Computed values

reaction Rh(acac)3* → Rh(CH3C(O)CHC(CH2)O)(acac)2* + H* on Rh(111) precovered with 3.8 NH per nm², 1.57 nm² cell, acac: acetylacetonate; harmonic transition-state theory on rev-vdW-DF2 (remark: this method missed its lab check on clean surfaces' barriers; may be too fast, as any rise to the separated fragments isn't counted); log10 of the rate constant of the forward reaction in s⁻¹ at 200 °C: 9.7; log10 of the rate constant of the forward reaction in s⁻¹ at 300 °C: 10.4; log10 of the rate constant of the forward reaction in s⁻¹ at 400 °C: 10.9
bare Cu(111), inhibitor layer of ethanol (bound by EtOH → C2H5O* + ½ H2), 1.48 nm² cell; r2SCAN+rVV10 (remark: this method missed its lab check on layers' densities and losses); saturation packing density, limited by available sites or by a loss of over 0.5 eV in energy gain relative to the first molecule: 4.7 molecules per nm²
gas-phase reaction Hdmap → CH3N(CH3)CH2CHCH2 + H2O, Hdmap: 1-dimethylamino-2-propanol; r2SCAN-D4//PBE0-D3(BJ) (remark: not checked against measurements); ΔH_298K of reaction: 72.7 kJ mol⁻¹
Al adatom on free-standing monolayer 2H-MoSe2; dielectric-dependent range-separated hybrid r2SCAN (remark: a charge is only barely stable); most stable charge state for EF at midgap: 1 e; upper end of the range of stable charges: 1 e; q_min (stable charge states): -1 e
methylated amorphous SiO2 with 2.8 × 10¹⁴ Si-CH3/cm² and 1.4 × 10¹⁴ OH/cm² (SiOCH model), reaction O-H* + MoCp2H2 → O-MoH(C5H5)2* + H2 (MoCp2H2 = bis(cyclopentadienyl)dihydridomolybdenum), 1.45 nm² supercell; rev-vdW-DF2//r2SCAN+rVV10 (remark: not checked against measurements; one patch of a glass that a learned potential made; the slab may have a lower form); reaction energy from the separated reactants to the adsorbed products: -0.56 eV; ΔEr for non-interacting reactants going to non-interacting products: -0.49 eV; desorption energy E_des of the gas-phase product: 0.07 eV
HfO2 (Pca21), interstitial He, in the lowest form on its migration path; PBEsol (remark: a rival form or path lies close; not checked against measurements); lowest eigenvalue of the elastic dipole tensor in charge state 0 (positive for lattice expansion): 4.1 eV; middle principal value of the elastic dipole tensor Pij at q = 0 (positive = expands the crystal): 5.9 eV; largest principal value of the elastic dipole tensor in charge state 0 (positive for lattice expansion): 7.7 eV
vapor-phase ZrCl3(NSi2H6) splitting into neutral ZrCl3 and NSi2H6 fragments; ωB97M-V//ωB97X-D3(BJ) (remark: not checked against measurements); bond dissociation energy at 0 K: 4.59 eV
the reactant complex of the gas-phase protolysis HfCl4 + H2O2 → Hf(OOH)Cl3 + HCl, singlet; PBE0-D3(BJ)//ωB97X-D3(BJ) (remark: not checked against measurements); H(298 K) − ΣH(free reactants, 298 K): -57.8 kJ mol⁻¹
ZrO2(-111) (monoclinic, clean surface), surface Zr atom (bonded to 6 O, and to F and C of the adsorbate; 1.2 Å below the adsorbate-free surface's top heavy atom) beside reacted hexafluorobutadiene (split into C4F4 (on O and Zr) and 2 × F (on Zr)), surface coverage 0.75 nm⁻²; r2SCAN ΔSCF on r2SCAN+rVV10 geometries (remark: its lab check passed, but had no case like this; other products may be lower; less sure for a transition metal in a compound); Zr 3d5/2 binding energy shift relative to the substrate peak: 0.03 eV; initial-state contribution to the Zr 3d5/2 core-level shift relative to the substrate peak: -0.01 eV; ΔBE_final(Zr 3d5/2) vs. substrate peak: 0.04 eV
Sn_6 on unpassivated Si(100) p(2×2) (buckled-dimer reconstruction), most stable configuration found, no reaction with the surface; rev-vdW-DF2 (remark: the same calculation in r2SCAN+rVV10 missed its lab check; a larger cell may hold a lower, longer shape; the flat form isn't level); dissociation energy into adsorbed 4-atom and 2-atom clusters: 0.43 eV; dissociation energy into adsorbed 3-atom and 3-atom clusters: 0.04 eV
AlN (#186), Sb substituting for N at the I1 intrinsic stacking fault on (0001), q = 0; PBEsol on r2SCAN geometries (remark: not checked against measurements); E_seg at the site nearest the fault plane, negative for binding: -0.309 eV
amorphous Al2O3 with 7.2 OH/nm², reaction Mo(cht)(CO)3 → Mo(cht)(CO)2* + CO (Mo(cht)(CO)3 = tricarbonyl(cycloheptatriene)molybdenum) at a full inhibitor layer of ethanol (bound by EtOH + OH* → C2H5O* + H2O; 5.4 per nm²), less one molecule per cell,, 1.11 nm² supercell; ωB97M-V//r2SCAN+rVV10 (remark: not checked against measurements; a spectator ligand has slipped on or left its metal; one patch of a glass that a learned potential made; the separated products may be too high; the slab has a lower form); ΔEr for non-interacting reactants going to non-interacting products: 1.23 eV